formula	symmetry	theory	calculated density [g/cm³]	E_coh per atom [eV/atom]	DOS(EF) [per eV per atom]	lab value
NiAs-type SnPt	P6_3/mmc	r2SCAN	12.84	5.08	0.343	density 13.18 g/cm³ (niggliite, nickeline group)